Relaxed structures from a DFT study of the aqueous cleavage of the Si-N bond of SiF3-NHSiF3 (a cluster model of silicon nitride) by F⁻; 3 further explicit waters

They can include metastable forms and fragments. Learned potentials proposed many of the starting structures.

The reactants' complex (7 F, 7 H, 1 N, 3 O and 2 Si atoms, charge -1, singlet), relaxed in B3LYP-D4 in a continuum of water:
20
pbc="F F F"
F 1.544 2.769 -0.022
Si 0.648 1.765 -0.898
F 0.814 2.331 -2.392
F -0.855 2.163 -0.505
N 0.945 0.177 -0.689
Si 2.128 -0.893 -1.013
F 1.855 -2.324 -0.343
F 3.601 -0.507 -0.504
F 2.358 -1.241 -2.564
F -0.085 1.812 3.101
O -2.528 -1.22 1.239
O -0.055 -0.331 1.954
O -1.502 -1.274 -1.291
H -0.68 -0.752 -1.13
H 0.331 -0.194 1.053
H -2.283 -1.234 0.279
H -0.082 0.924 2.618
H -0.981 -0.646 1.779
H -1.969 -0.796 -1.993
H -3.203 -0.529 1.319

The products' complex (7 F, 7 H, 1 N, 3 O and 2 Si atoms, charge -1, singlet), relaxed in B3LYP-D4 in a continuum of water:
20
pbc="F F F"
F 0.783 -3.7 1.946
Si 0.299 -2.442 1.072
F 1.611 -1.533 0.988
F -0.689 -1.677 2.067
N -0.331 -3.065 -0.328
Si -0.032 0.296 -1.778
F -0.8 -1.081 -2.414
F -0.98 1.238 -2.723
F 1.383 -0.223 -2.415
F 0.775 1.713 -1.243
O -0.487 -0.138 -0.255
O -0.049 1.497 1.884
O -0.138 3.768 0.31
H -0.636 -2.497 -1.118
H 0.556 4.432 0.443
H -0.282 0.489 0.483
H -0.805 1.425 2.486
H -0.114 2.398 1.491
H 0.216 3.162 -0.373
H -0.284 -4.063 -0.522

An intermediate (7 F, 7 H, 1 N, 3 O and 2 Si atoms, charge -1, singlet), relaxed in B3LYP-D4 in a continuum of water:
20
pbc="F F F"
F -0.908 1.347 -3.767
Si -0.182 1.129 -2.358
F -1.067 1.962 -1.323
F 1.179 1.953 -2.485
N -0.044 -0.508 -2.063
Si 0.649 -1.22 -0.631
F 2.256 -1.534 -0.562
F 1 0.416 -0.113
F 0.341 -2.782 -1.182
F -1.402 -3.531 1.452
O 0.643 2.452 1.667
O -0.214 -1.509 0.767
O -0.803 0.315 2.636
H -0.427 -1.142 -2.764
H 1.442 2.645 2.18
H -0.908 -2.717 1.148
H 0.93 1.823 0.975
H -1.75 0.517 2.601
H -0.383 -0.775 1.422
H -0.349 1.159 2.401

An intermediate (7 F, 7 H, 1 N, 3 O and 2 Si atoms, charge -1, singlet), relaxed in B3LYP-D4 in a continuum of water:
20
pbc="F F F"
F 1.009 -1.993 -2.347
Si 1.223 -1.894 -0.767
F 0.088 -2.823 -0.142
F 2.586 -2.672 -0.486
N 1.198 -0.285 -0.316
Si 1.362 0.316 1.301
F 1.533 -1.288 1.845
F 0.072 0.512 2.294
F 2.79 0.709 1.983
F 1.179 1.921 0.76
O -2.368 -0.862 1.41
O -0.987 2.594 -0.829
O -2.316 0.204 -1.158
H -0.194 2.429 -0.281
H -1.606 -0.452 1.849
H -2.335 -0.507 0.492
H 1.051 0.396 -1.062
H -0.647 2.977 -1.652
H -1.807 1.049 -1.092
H -1.829 -0.333 -1.801

An intermediate (7 F, 7 H, 1 N, 3 O and 2 Si atoms, charge -1, singlet), relaxed in B3LYP-D4 in a continuum of water:
20
pbc="F F F"
F -1.106 2.537 -1.327
Si 0.425 2.233 -0.962
F 1.155 2.169 -2.391
F 0.934 3.623 -0.345
N 0.726 0.863 -0.093
Si 0.093 0.518 1.561
F -0.683 2.036 1.528
F 1.416 1.114 2.416
F -0.721 0.128 2.993
F 0.761 -1.062 1.518
O -1.521 -0.219 0.722
O -1.233 -1.51 -1.548
O 1.127 -2.589 -0.706
H -0.368 -1.961 -1.372
H -1.412 -0.69 -0.166
H -2.027 -0.81 1.302
H 1.335 0.169 -0.521
H 1.091 -3.533 -0.488
H -1.056 -0.894 -2.276
H 1.065 -2.122 0.155

An intermediate (7 F, 7 H, 1 N, 3 O and 2 Si atoms, charge -1, singlet), relaxed in B3LYP-D4 in a continuum of water:
20
pbc="F F F"
F 0.846 -1.965 -2.911
Si -0.176 -1.834 -1.711
F -1.603 -2.004 -2.408
F -0.087 -3.074 -0.732
N -0.138 -0.314 -0.899
Si 1.648 0.091 0.059
F 3.157 0.28 0.768
F 2.075 -1.468 -0.54
F 2.153 0.759 -1.42
F 0.975 -0.643 1.419
O -2.312 -0.228 0.95
O -1.161 1.957 2.101
O 1 1.609 0.576
H -0.307 0.459 -1.554
H -0.921 -0.265 -0.205
H -3.127 0.049 0.505
H -1.998 0.575 1.44
H -0.895 1.83 3.024
H 1.193 2.336 -0.032
H -0.323 1.851 1.569

A reactant or product on its own (6 F, 1 H, 1 N and 2 Si atoms, singlet), relaxed in B3LYP-D4 in a continuum of water:
10
pbc="F F F"
F -1.192 -1.942 1.298
Si -0.971 -1.189 -0.08
F -2.202 -0.207 -0.252
F -1.034 -2.305 -1.202
N 0.475 -0.327 -0.174
Si 0.822 1.293 0.136
F 0.845 2.208 -1.158
F -0.275 1.902 1.103
F 2.249 1.455 0.803
H 1.283 -0.887 -0.474
